Computed values

## a-InGaZnO₄ model prepared by cooling at 3 K/ps, O atom (bonded to 2 In and 2 Zn; 2.83 Å from the defect) at interstitial H (charge +1; as a hydroxyl; nearest metals Zn at 2.3 Å, Ga at 2.4 Å, In at 2.5 Å, In at 2.8 Å and Zn at 3.0 Å)
LAK on r2SCAN geometries results
remark: such values missed their lab check; a learned potential made the glass; includes a lasting rearrangement of the glass; the sign means little, as η is near 1
¹⁷O quadrupole coupling C_Q (eQV_zz/h): -2.35 MHz